CsBeBrCl₂ in Cc by DFT (PBEsol) -> computed smallest direct gap 5.145 eV